DFT results

Q: What does r2SCAN + spin-orbit coupling + Boltzmann transport with a constant relaxation time give for LiLaBi$_2$ (P4/nmm) (geometry optimized at the r²SCAN level) (remark: the same calculation in r2SCAN missed its lab check on Hall coefficients for a constant mean free path; without dispersion, so weakly bound layers or chains may lie too far apart; so anisotropic that a polycrystal's value can lie far from the mean)?
A: The 295 K ordinary Hall coeff. (low field, B along a, − for electrons, + for holes) is -104 ×10⁻¹⁰ m³/C, the low-field ordinary Hall coeff. (295 K, B ∥ c, n-type negative) is -6.97 ×10⁻¹⁰ m³/C and the orientation-averaged normal Hall coefficient at 295 K (low field, negative for n-type conduction) is -71.4 ×10⁻¹⁰ m³/C.

Task: estimate the LAK on r2SCAN geometries result for a Zn atom (bonded to 4 O; 2.52 Å from the defect) at an O vacancy holding two H (charge +2; as one H on metal and a hydroxyl; the missing O was bonded to 1 Ga and 3 Zn; nearest metals Ga at 1.8 Å, Zn at 2.1 Å, Zn at 2.3 Å, Zn at 2.8 Å and Zn at 3.3 Å) in a-In–Ga–Zn–O with cation ratio In:Ga:Zn = 1:3:6 (remark: such values missed their lab check; a learned potential made the glass; the structure isn't a minimum in HSE06).
Answer: C_Q (e²qQ/h) of ⁶⁷Zn 30.7 MHz

Q: What does ωB97M-V/SMD//B3LYP-D4 give for the aqueous hydrolysis of the silicon model compound SiH(OH)$_2$-SiH$_3$ at the Si-Si bond (3 additional explicit water molecules, pure water, direct pathway without an adduct) (remark: this method missed its lab check; the change with temperature is unreliable)?
A: The Gibbs free energy barrier at 80 °C (largest rise from the reactants or any preceding minimum) is 103.5 kJ mol⁻¹, the common logarithm of the transition-state theory (TST) rate per bond per second in pure water at 80 °C is -2.4, the Gibbs free energy barrier at 160 °C (largest rise from the reactants or any preceding minimum) is 117.6 kJ mol⁻¹ and the common logarithm of the transition-state theory (TST) rate per bond per second in pure water at 160 °C is -1.2.

Task: estimate the B2GP-PLYP-D3(BJ)//ωB97X-D3(BJ) result for the gas-phase DEA channel Si(NCO)$_4$ + e⁻ → Si(NCO)$_3$⁻ + NCO (remark: not checked against measurements).
Answer: thermochemical reaction threshold ΔE(0 K) 2.61 eV

Task: estimate the rev-vdW-DF2 result for the surface reaction SiFCH$_3$_ads → CH$_3$_ads + SiF_ads over Ru(0001) (remark: this method missed its lab check).
Answer: activation energy (E$_a$) relative to the adsorbed reactant state 0.25 eV

Task: estimate the RPBE//rev-vdW-DF2 result for Rh(111) with adsorbed N(CH$_3$)$_3$ (remark: the same calculation in rev-vdW-DF2 missed its lab check).
Answer: E$_{ads}$ (negative if bound) -0.10 eV and formation energy E$_f$ with respect to gaseous CH$_4$, NH$_3$ and H$_2$ 3.06 eV

Q: What does DFT (r2SCAN) give for F interstitial defect in amorphous InGaZnO$_4$ (at a site where it rests at charge -1 as a fluoride ion, with F bonded to Zn at 1.98 Å, In at 2.23 Å, Zn at 2.36 Å, Zn at 2.39 Å, Fermi level at the conduction band minimum, against ½F2) (remark: a learned potential made the glass; not checked against measurements; one site in one model; includes a lasting rearrangement of the glass)?
A: The energy of formation for charge state -1 is -3.34 eV.

Q: What does r2SCAN + transition-state theory give for interstitial hydrogen in amorphous indium gallium zinc oxide (In:Ga:Zn = 5:1:6) (model 3 (162 atoms/cell)) (remark: a learned potential made the glass; the activation energy is too high, to judge by measurements)?
A: The E$_a$ of defect diffusion in charge state +1, 100–400 °C is 1.32 eV and the log10 D$_0$ (cm²/s), q = +1, 100–400 °C is -1.0.